First-principles data

formula & space group & functional & result & measured \\
\hline
α-PbO2 & Pbcn, orthorhombic & HSE06 & computed smallest valence-to-conduction band separation at the same k-point 0.20 eV; computed SOC-corrected band gap 0.22 eV; computed lowest direct bandgap including spin-orbit interaction 0.22 eV & PbO2 (β, P42/mnm): optical gap = 1.7 eV \\
Cs2HfO3 & Cmcm, orthorhombic & r²SCAN & computed smallest valence-to-conduction band separation at the same k-point 4.56 eV; computed SOC-corrected band gap 4.53 eV & - \\
TlCoCl3 & Pbca, orthorhombic & r2SCAN+U & computed smallest valence-to-conduction band separation at the same k-point 3.19 eV; computed SOC-corrected band gap 3.16 eV & - \\
C14H16N10O8S2 & P-1 & r2SCAN+rVV10 & computed smallest valence-to-conduction band separation at the same k-point 2.20 eV & - \\
Li3Ba2NbN4 & C2/c, monoclinic & HSE06 & computed smallest valence-to-conduction band separation at the same k-point 3.55 eV; computed SOC-corrected band gap 3.42 eV & - \\
Na3CeV2Se6 & C2/m, monoclinic & HSE06 & computed smallest valence-to-conduction band separation at the same k-point 1.57 eV & - \\
Li2SeO3 & P-1 & HSE06 & computed smallest valence-to-conduction band separation at the same k-point 6.02 eV; computed SOC-corrected band gap 5.65 eV & - \\
KAlP2S7 & C2, monoclinic & r²SCAN & computed smallest valence-to-conduction band separation at the same k-point 2.96 eV & - \\